DFT results

compound; symmetry; theory; density [g/cm³]; energy above competing phases [meV/atom]; cohesive energy [eV/atom]
Rb5H4Cl; P4/m; r²SCAN+rVV10; 3.22; 32; 2.13